Computed values

transition-state theory on rev-vdW-DF2//r2SCAN+rVV10 (no better than guessing on published processes) run on clean (100) surface of copper in comparison with amorphous SiO2 bearing 4.1 OH per square nanometer, initial uptake of HfCl4 after the inhibitor aniline (100 Pa; a layer with a one-molecule gap in each cell wherever it stays), precursor at 10 Pa (remark: this method missed its lab check on sticking probabilities; first steps on ideal surfaces, not a film's selectivity; one patch of a glass that a learned potential made; the limits are for a further step that takes 1 s or no time; the slab has a lower form; this approach missed its lab check on selectivity; uptake on Cu(100) may be too high) finished: lower limit of log10 r_uptake(Cu(100)) − log10 r_uptake(SiO2) at 250 °C = -7.9, lower limit of log10 r_uptake(Cu(100)) − log10 r_uptake(SiO2) at 350 °C = -8.5, upper bound for the uptake rate on Cu(100) relative to that on SiO2, as log10, at 250 °C = 0.4, upper bound for the uptake rate on Cu(100) relative to that on SiO2, as log10, at 350 °C = 1.0